Calculated properties

wurtzite AlN (P63mc), Si on N's site, net spin 3 μB at charge +2 and 2 μB at charge +1 | DD-r2SCAN (remark: the spin is unsure; such values missed their lab check) | emission width at 0 K (electron capture at charge +2) 0.53 eV | emission width at 0 K (hole capture at charge +1) 0.50 eV
monoclinic HfO2 (P21/c), C on O's site next to interstitial H, on the O site with 3 Hf neighbours at a mean 2.08 Å, net spin 1 μB at charge +2 and 0 μB at charge +1 | HISS (remark: it has rearranged away from the named sites; one charge is never the lowest (negative U); such values missed their lab check) | emission width at 0 K (electron capture at charge +2) 0.56 eV